Compound, Space group, Case, Theory, Remark, Highest phonon wavenumber at q = 0 (without LO–TO splitting) [cm⁻¹]
MgBe5S2Te4, P3m1, -3% strain applied along the [0001] axis, HSE, without LO-TO splitting, 646
ordered Ga0.5Al0.5As0.75Sb0.25, R3m, -, r²SCAN, without LO-TO splitting, 363
ordered Hf0.5Ti0.5SnC2, P3m1, -, r²SCAN, without LO-TO splitting, 736
Mn2OsSi, Pmmm, -1.2% equibiaxial strain in (100), GGA-PBEsol, doubtful; without LO-TO splitting, 384